DFT results

diamond cubic silicon (Fd-3m), Be_Si defect, charge -1, spin 1/2, about C3v symmetry, nucleus: Si with 4 Si at 2.36 to 2.37 Å, 3.93 Å from the atom with the most spin, mean of 3 alike; HSE06 (remark: probably depends on the cell's size); Voronoi atomic spin population ρ 0.027 electrons; s-orbital spin population in the atom's PAW sphere 0.001 electrons; spin-up minus spin-down p occupation in the atom's PAW sphere 0.013 electrons; atomic d spin population ρd (PAW sphere) 0.001 electrons
4H-SiC (P63mc), P on Si's site next to interstitial H, 4H polytype, charge +1, spin 1/2, on the hexagonal site of Si, about C3v symmetry, nucleus: Si with 4 C at 1.86 to 1.93 Å, 2.65 Å from the atom with the most spin, mean of 3 alike; r2SCAN on HSE06 geometries (remark: this charge is never the stable one); Voronoi atomic spin population ρ 0.032 electrons
polar orthorhombic hafnia (Pca21), V_O defect, charge -1, spin 1/2, on the O site with 4 Hf at a mean 2.18 Å, about C1 symmetry, nucleus: Hf with 6 O at 2.05 to 2.23 Å, 3.22 Å from the atom with the most spin; r2SCAN on HSE06 geometries (remark: the electron may be partly the host's own); Voronoi atomic spin population ρ 0.118 electrons